Simulation summary

formula, system, theory, remark, result
diffusion of the pair of substitutional P and a vacancy on Ni sites along the Σ7 (321)[-111] symmetric tilt grain boundary in CsCl-type NiAl, -, r2SCAN, not checked against measurements; a path might leave an antisite behind, "lowest-direction migration energy relative to bulk -0.09 eV; migration barrier in the easiest direction minus the bulk's, plus the segregation energy -1.73 eV"
amorphous GaZnO_x (Ga/Zn = 5/1), "O atom (bonded to 3 Ga; 2.73 Å from the defect) at an O vacancy (charge 0; the missing O was bonded to 2 Ga and 1 Zn; nearest metals Ga at 1.6 Å, Ga at 1.7 Å, Zn at 2.6 Å, Ga at 3.0 Å and Ga at 3.3 Å)", r2SCAN, not checked against measurements; a learned potential made the glass; with the core hole its sign may differ, initial-state O 1s binding energy relative to the average for oxygen in the defect-free film 0.40 eV; initial-state O 1s core-level shift (CLS) from the same atom's binding energy in the pristine structure 0.00 eV
gaseous Sn(allyl)Cl3, name: (allyl)trichlorotin, G0W0@ωB97X-D3(BJ)//ωB97X-D3(BJ), not checked against measurements, "BE of occupied level 14 (levels counted from the highest, degeneracies grouped) 25.6 eV; BE of occupied level 15 (levels counted from the highest, degeneracies grouped) 25.7 eV"
O vacancy close to the Ge(001)/GeO₂ interface, "2.1 Å into the amorphous GeO2 from interface 1, total charge 0, reaction: Ge-Ge + H2O → Ge-OH + H-Ge", HSE06, one path at one site in one model; not checked against measurements, energy change from the isolated neutral site and gaseous H₂O to the initial state 0.20 eV; energy change from the isolated neutral site and gaseous H₂O to the final state 1.05 eV